Computed values

Ir2RhAc4 in C2/m, no. 12
functional: DFT (r2SCAN)
Ac 6d partial density of states at the Fermi level per eV per Ac atom: 0.51
Ac 5f partial density of states at the Fermi level per eV per Ac atom: 0.084
Rh 4d partial density of states at the Fermi level per eV per Rh atom: 0.19
Ir 5d partial density of states at the Fermi level per eV per Ir atom: 0.13

Cr3GaN2 in Cmcm, no. 63
functional: DFT (r2SCAN)
Ga 4s partial density of states at the Fermi level per eV per Ga atom: 0.023
Ga 4p partial density of states at the Fermi level per eV per Ga atom: 0.16
Cr 3d partial density of states at the Fermi level per eV per Cr atom: 0.54
N 2p partial density of states at the Fermi level per eV per N atom: 0.059

Nb3TaSe2 in C2/m, no. 12
functional: DFT (r2SCAN)
Ta 5d partial density of states at the Fermi level per eV per Ta atom: 0.47
Nb 4d partial density of states at the Fermi level per eV per Nb atom: 0.72
Se 4p partial density of states at the Fermi level per eV per Se atom: 0.11

La2CaN in P-3m1, no. 164
functional: r2SCAN+rVV10
Ca 3d partial density of states at the Fermi level per eV per Ca atom: 0.31
La 5d partial density of states at the Fermi level per eV per La atom: 0.45
La 4f partial density of states at the Fermi level per eV per La atom: 0.058
N 2p partial density of states at the Fermi level per eV per N atom: 0.055

Rh2Sm3 in R-3, no. 148
functional: DFT (r2SCAN)
Sm 5d partial density of states at the Fermi level per eV per Sm atom: 0.67
Rh 4d partial density of states at the Fermi level per eV per Rh atom: 0.25

MoAs4 in C2/c, no. 15
functional: DFT (r2SCAN)
Mo 4d partial density of states at the Fermi level per eV per Mo atom: 0.40
As 4s partial density of states at the Fermi level per eV per As atom: 0.016
As 4p partial density of states at the Fermi level per eV per As atom: 0.053

Pd4NiLa2As3 in P-4m2, no. 115
functional: DFT (r2SCAN)
La 5d partial density of states at the Fermi level per eV per La atom: 0.47
La 4f partial density of states at the Fermi level per eV per La atom: 0.083
Ni 3d partial density of states at the Fermi level per eV per Ni atom: 1.30
Pd 4d partial density of states at the Fermi level per eV per Pd atom: 0.33
As 4s partial density of states at the Fermi level per eV per As atom: 0.022
As 4p partial density of states at the Fermi level per eV per As atom: 0.38

Bi2CuY in P4/nmm, no. 129
functional: r2SCAN+rVV10
Y 4d partial density of states at the Fermi level per eV per Y atom: 0.28
Cu 3d partial density of states at the Fermi level per eV per Cu atom: 0.062
Bi 6s partial density of states at the Fermi level per eV per Bi atom: 0.025
Bi 6p partial density of states at the Fermi level per eV per Bi atom: 0.35

SnPdMg5 in P4/mmm, no. 123
functional: DFT (r2SCAN)
Pd 4d partial density of states at the Fermi level per eV per Pd atom: 0.096
Sn 5s partial density of states at the Fermi level per eV per Sn atom: 0.032
Sn 5p partial density of states at the Fermi level per eV per Sn atom: 0.39

Pd6NiSb in C2/m, no. 12
functional: DFT (r2SCAN)
Ni 3d partial density of states at the Fermi level per eV per Ni atom: 0.62
Pd 4d partial density of states at the Fermi level per eV per Pd atom: 0.29
Sb 5s partial density of states at the Fermi level per eV per Sb atom: 0.062
Sb 5p partial density of states at the Fermi level per eV per Sb atom: 0.33

BiY6S4 in Cmcm, no. 63
functional: DFT (r2SCAN)
Y 4d partial density of states at the Fermi level per eV per Y atom: 0.98
Bi 6s partial density of states at the Fermi level per eV per Bi atom: 0.011
Bi 6p partial density of states at the Fermi level per eV per Bi atom: 0.081
S 3p partial density of states at the Fermi level per eV per S atom: 0.096

Bi2La4SeS in Imma, no. 74
functional: r2SCAN+rVV10
La 5d partial density of states at the Fermi level per eV per La atom: 0.51
La 4f partial density of states at the Fermi level per eV per La atom: 0.10
Bi 6s partial density of states at the Fermi level per eV per Bi atom: 0.001
Bi 6p partial density of states at the Fermi level per eV per Bi atom: 0.11
Se 4p partial density of states at the Fermi level per eV per Se atom: 0.038
S 3p partial density of states at the Fermi level per eV per S atom: 0.034

Al2IrLa in R-3m, no. 166
functional: DFT (r2SCAN)
La 5d partial density of states at the Fermi level per eV per La atom: 1.08
La 4f partial density of states at the Fermi level per eV per La atom: 0.10
Ir 5d partial density of states at the Fermi level per eV per Ir atom: 0.51
Al 3p partial density of states at the Fermi level per eV per Al atom: 0.41

Ru5V4Li in P4/mmm, no. 123
functional: DFT (r2SCAN)
V 3d partial density of states at the Fermi level per eV per V atom: 1.00
Ru 4d partial density of states at the Fermi level per eV per Ru atom: 0.37

Ag4Mg2CaBa in R-3m, no. 166
functional: DFT (r2SCAN)
Ba 5d partial density of states at the Fermi level per eV per Ba atom: 0.86
Ca 3d partial density of states at the Fermi level per eV per Ca atom: 0.45
Ag 4d partial density of states at the Fermi level per eV per Ag atom: 0.027

MoV3Cs2F12 in R-3m, no. 166
functional: r2SCAN+U
V 3d partial density of states at the Fermi level per eV per V atom: 0.57
Mo 4d partial density of states at the Fermi level per eV per Mo atom: 0.001
F 2p partial density of states at the Fermi level per eV per F atom: 0.018

Ag3CuLa3 in Imm2, no. 44
functional: DFT (r2SCAN)
La 5d partial density of states at the Fermi level per eV per La atom: 1.21
La 4f partial density of states at the Fermi level per eV per La atom: 0.11
Cu 3d partial density of states at the Fermi level per eV per Cu atom: 0.067
Ag 4d partial density of states at the Fermi level per eV per Ag atom: 0.038

Cu2Pd3Mn in Cmmm, no. 65
functional: DFT (r2SCAN)
Mn 3d partial density of states at the Fermi level per eV per Mn atom: 0.086
Pd 4d partial density of states at the Fermi level per eV per Pd atom: 0.078
Cu 3d partial density of states at the Fermi level per eV per Cu atom: 0.081

Co2Se2ICl in Pmm2
functional: r2SCAN+rVV10
Co 3d partial density of states at the Fermi level per eV per Co atom: 0.21
Se 4p partial density of states at the Fermi level per eV per Se atom: 0.063
I 5p partial density of states at the Fermi level per eV per I atom: 0.12
Cl 3p partial density of states at the Fermi level per eV per Cl atom: 0.027

Er3FeSi3 in C2/m
functional: DFT (r2SCAN)
Er 5d partial density of states at the Fermi level per eV per Er atom: 0.61
Fe 3d partial density of states at the Fermi level per eV per Fe atom: 0.72
Si 3p partial density of states at the Fermi level per eV per Si atom: 0.16

GaIrNb2 in Pmmm, no. 47
functional: DFT (r2SCAN)
Nb 4d partial density of states at the Fermi level per eV per Nb atom: 0.71
Ir 5d partial density of states at the Fermi level per eV per Ir atom: 0.32
Ga 4s partial density of states at the Fermi level per eV per Ga atom: 0.055
Ga 4p partial density of states at the Fermi level per eV per Ga atom: 0.18

Al4NiFe2 in I4/mmm, no. 139
functional: DFT (r2SCAN)
Fe 3d partial density of states at the Fermi level per eV per Fe atom: 0.58
Ni 3d partial density of states at the Fermi level per eV per Ni atom: 0.30
Al 3p partial density of states at the Fermi level per eV per Al atom: 0.050

ScPt2Ga in P63/mmc
functional: DFT (r2SCAN)
Sc 3d partial density of states at the Fermi level per eV per Sc atom: 0.75
Pt 5d partial density of states at the Fermi level per eV per Pt atom: 0.22
Ga 4s partial density of states at the Fermi level per eV per Ga atom: 0.039
Ga 4p partial density of states at the Fermi level per eV per Ga atom: 0.76

Al11Zr5 in P4mm, no. 99
functional: DFT (r2SCAN)
Zr 4d partial density of states at the Fermi level per eV per Zr atom: 0.63
Al 3p partial density of states at the Fermi level per eV per Al atom: 0.12

Ta4CrS8 in P63/mmc, no. 194
functional: DFT (r2SCAN)
Cr 3d partial density of states at the Fermi level per eV per Cr atom: 0.25
Ta 5d partial density of states at the Fermi level per eV per Ta atom: 0.48
S 3p partial density of states at the Fermi level per eV per S atom: 0.066

La4N3S in R-3m
functional: DFT (r2SCAN)
La 5d partial density of states at the Fermi level per eV per La atom: 0.29
La 4f partial density of states at the Fermi level per eV per La atom: 0.039
N 2p partial density of states at the Fermi level per eV per N atom: 0.035
S 3p partial density of states at the Fermi level per eV per S atom: 0.022

Pt5TaMg4 in P4/mmm, no. 123
functional: DFT (r2SCAN)
Ta 5d partial density of states at the Fermi level per eV per Ta atom: 0.95
Pt 5d partial density of states at the Fermi level per eV per Pt atom: 0.22

Zn8Cu3Pt2 in C2/m, no. 12
functional: DFT (r2SCAN)
Pt 5d partial density of states at the Fermi level per eV per Pt atom: 0.22
Cu 3d partial density of states at the Fermi level per eV per Cu atom: 0.088
Zn 3d partial density of states at the Fermi level per eV per Zn atom: 0.007

Al3Ni2Ca in P6/mmm, no. 191
functional: DFT (r2SCAN)
Ca 3d partial density of states at the Fermi level per eV per Ca atom: 0.56
Ni 3d partial density of states at the Fermi level per eV per Ni atom: 0.69
Al 3p partial density of states at the Fermi level per eV per Al atom: 0.49

Sn2ZnAgBa in I-4m2, no. 119
functional: DFT (r2SCAN)
Ba 5d partial density of states at the Fermi level per eV per Ba atom: 0.39
Ag 4d partial density of states at the Fermi level per eV per Ag atom: 0.063
Zn 3d partial density of states at the Fermi level per eV per Zn atom: 0.009
Sn 5s partial density of states at the Fermi level per eV per Sn atom: 0.026
Sn 5p partial density of states at the Fermi level per eV per Sn atom: 0.43

CuYbSb in P63/mmc, no. 194
functional: DFT (r2SCAN)
Yb 5d partial density of states at the Fermi level per eV per Yb atom: 0.21
Yb 4f partial density of states at the Fermi level per eV per Yb atom: 0.37
Cu 3d partial density of states at the Fermi level per eV per Cu atom: 0.035
Sb 5s partial density of states at the Fermi level per eV per Sb atom: 0.007
Sb 5p partial density of states at the Fermi level per eV per Sb atom: 0.083

AuPd2Mg3Gd2La in Amm2, no. 38
functional: DFT (r2SCAN)
La 5d partial density of states at the Fermi level per eV per La atom: 1.15
La 4f partial density of states at the Fermi level per eV per La atom: 0.14
Gd 5d partial density of states at the Fermi level per eV per Gd atom: 1.14
Gd 4f partial density of states at the Fermi level per eV per Gd atom: 0.057
Pd 4d partial density of states at the Fermi level per eV per Pd atom: 0.11
Au 5d partial density of states at the Fermi level per eV per Au atom: 0.059